1. N on Si's site with added H near the interface of pseudomorphic Si0.75Ge0.25 on Si(001), in the silicon, 3.7 Å away from interface 1: DFT-r2SCAN (remark: one site in one model; not checked against measurements) binding energy (positive if bound) relative to interstitial H 6.8 Å into the Si (Fermi level at the VBM of Si0.75Ge0.25) 1.92 eV, binding energy (positive if bound) relative to interstitial H 6.8 Å into the Si (Fermi level at mid-gap of Si0.75Ge0.25) 2.20 eV, binding energy (positive if bound) relative to interstitial H 6.8 Å into the Si (Fermi level at the CBM of Si0.75Ge0.25) 1.79 eV